DFT results

According to PET-OMat-S (machine-learned potential), BaZrPI in R3m has a C$_{44}$ of 19.34 GPa, a ν (Hill average) of 0.284, a polycrystalline longitudinal elastic wave velocity v$_l$ of 3.563 km/s, a transverse sound velocity v$_t$ of the polycrystalline aggregate of 1.956 km/s and a Debye temperature Θ$_D$ from the average sound velocity of 209.8 K. At the r²SCAN level, Ge2S3Se in R-3m shows a C$_{44}$ of 30.37 GPa, a ν (Hill average) of 0.248, a polycrystalline longitudinal elastic wave velocity v$_l$ of 4.883 km/s, a transverse sound velocity v$_t$ of the polycrystalline aggregate of 2.827 km/s and a Debye temperature Θ$_D$ from the average sound velocity of 341.4 K. As measured, HgIn2Te4 (I-42m) has a C44 of 21.4 GPa (defect stannite, single crystal, 77 K, ultrasonic). According to PET-OMAD-S (machine-learned potential), HgIn2Te4 in I-42m has a C$_{44}$ of 17.99 GPa, a ν (Hill average) of 0.281, a polycrystalline longitudinal elastic wave velocity v$_l$ of 2.666 km/s, a transverse sound velocity v$_t$ of the polycrystalline aggregate of 1.470 km/s and a Debye temperature Θ$_D$ from the average sound velocity of 150.4 K. According to PET-OMAD-S (machine-learned potential), Al$_2$CuRu in P4/mmm, No. 123 has a C$_{44}$ of 102.0 GPa. At the PET-MAD-S 1.6 (machine-learned potential) level, MoN$_2$Ta in P-3m1, No. 164 shows a C$_{44}$ of 249.6 GPa. At the SevenNet-0 (machine-learned potential) level, Mg4OF6 in P42/nmc shows a C$_{44}$ of 18.14 GPa, a ν (Hill average) of 0.314, a polycrystalline longitudinal elastic wave velocity v$_l$ of 6.326 km/s, a transverse sound velocity v$_t$ of the polycrystalline aggregate of 3.296 km/s and a Debye temperature Θ$_D$ from the average sound velocity of 497.9 K. At the SevenNet-l3i5 (machine-learned potential) level, ordered Cd$_{0.5}$Zn$_{0.5}$Se$_{0.25}$Te$_{0.75}$ in R3m, No. 160 shows a C$_{44}$ of 13.16 GPa. At the SevenNet-l3i5 (machine-learned potential) level, LaYLuScO6 in R3 shows a C$_{44}$ of 40.98 GPa, a highest Gamma-point phonon wavenumber of the calculated cell of 568.6 cm^-1, a formation energy referenced to the R3 phases of Y$_2$LuScO$_6$ and La$_2$LuScO$_6$ of -7.740 meV per atom, a ν (Hill average) of 0.288, a polycrystalline longitudinal elastic wave velocity v$_l$ of 5.786 km/s and a transverse sound velocity v$_t$ of the polycrystalline aggregate of 3.157 km/s. According to PET-MAD-S 1.6 (machine-learned potential), AgMg in R-3m, No. 166 has a C$_{44}$ of 22.90 GPa, a ν (Hill average) of 0.349, a polycrystalline longitudinal elastic wave velocity v$_l$ of 3.638 km/s, a transverse sound velocity v$_t$ of the polycrystalline aggregate of 1.754 km/s and a Debye temperature Θ$_D$ from the average sound velocity of 220.9 K. According to PET-OMat-S (machine-learned potential), AlCo$_2$Nb in P4/mmm, No. 123 has a C$_{44}$ of 100.3 GPa, a ν (Hill average) of 0.304, a polycrystalline longitudinal elastic wave velocity v$_l$ of 6.233 km/s, a transverse sound velocity v$_t$ of the polycrystalline aggregate of 3.308 km/s and a Debye temperature Θ$_D$ from the average sound velocity of 469.0 K. According to MACE-MPA-0 (machine-learned potential), HfO$_8$SiTiZr in I-4m2, No. 119 has a C$_{44}$ of 51.32 GPa, a highest Gamma-point phonon wavenumber of the calculated cell of 907.5 cm^-1, a formation energy referenced to the I-4m2 phases of Zr$_2$TiSiO$_8$ and Hf$_2$TiSiO$_8$ of -3.091 meV per atom, a ν (Hill average) of 0.343, a polycrystalline longitudinal elastic wave velocity v$_l$ of 7.291 km/s and a transverse sound velocity v$_t$ of the polycrystalline aggregate of 3.568 km/s. According to SevenNet-l3i5 (machine-learned potential), ordered Hf$_{0.5}$Zr$_{0.5}$GeO$_4$ in I-4m2, No. 119 has a C$_{44}$ of 79.90 GPa, a highest Gamma-point phonon wavenumber of the calculated cell of 855.8 cm^-1, a ν (Hill average) of 0.314, a polycrystalline longitudinal elastic wave velocity v$_l$ of 7.017 km/s, a transverse sound velocity v$_t$ of the polycrystalline aggregate of 3.651 km/s and a Debye temperature Θ$_D$ from the average sound velocity of 531.3 K. According to SevenNet-0 (machine-learned potential), ordered CdSe$_{0.125}$S$_{0.375}$Te$_{0.5}$ in P3m1, No. 156 has a C$_{44}$ of 9.14 GPa, a highest Gamma-point phonon wavenumber of the calculated cell of 230.3 cm^-1, a formation energy referenced to the P3m1 phases of Cd$_2$SeTe and Cd$_2$STe of -0.654 meV per atom, a ν (Hill average) of 0.380, a polycrystalline longitudinal elastic wave velocity v$_l$ of 3.125 km/s and a transverse sound velocity v$_t$ of the polycrystalline aggregate of 1.375 km/s. According to PET-OMat-S+D3(BJ) (machine-learned potential), CdAlInTe4 in I-4 has a C$_{44}$ of 23.15 GPa, a highest Gamma-point phonon wavenumber of the calculated cell of 324.0 cm^-1, a formation energy referenced to the I-4 phases of CdIn$_2$Te$_4$ and CdAl$_2$Te$_4$ of -4.825 meV per atom, a ν (Hill average) of 0.272, a polycrystalline longitudinal elastic wave velocity v$_l$ of 3.128 km/s and a transverse sound velocity v$_t$ of the polycrystalline aggregate of 1.752 km/s. At the SevenNet-0 (machine-learned potential) level, ordered In$_{0.5}$Ga$_{0.5}$AlO$_3$ in R3, No. 146 shows a C$_{44}$ of 59.00 GPa, a highest Gamma-point phonon wavenumber of the calculated cell of 668.0 cm^-1 and a formation energy referenced to the R3 phases of GaAlO$_3$ and InAlO$_3$ of -0.399 meV per atom. At the GGA-PBEsol level, lithium metagallate in P4/mmm, No. 123 shows a C$_{44}$ of 139.7 GPa. At the PET-OMAD-S (machine-learned potential) level, ordered In$_{0.6}$Ga$_{0.4}$P in I-4m2, No. 119 shows a C$_{44}$ of 45.06 GPa, a ν (Hill average) of 0.288, an empirically estimated Vickers hardness of 5.223 GPa, a polycrystalline longitudinal elastic wave velocity v$_l$ of 5.038 km/s, a transverse sound velocity v$_t$ of the polycrystalline aggregate of 2.751 km/s and a Debye temperature Θ$_D$ from the average sound velocity of 320.2 K. At the GGA-PBEsol level, Cd$_2$HgS$_3$ in P3m1, No. 156 shows a C$_{44}$ of 14.76 GPa, a ν (Hill average) of 0.372, a polycrystalline longitudinal elastic wave velocity v$_l$ of 3.804 km/s, a transverse sound velocity v$_t$ of the polycrystalline aggregate of 1.715 km/s and a Debye temperature Θ$_D$ from the average sound velocity of 197.2 K.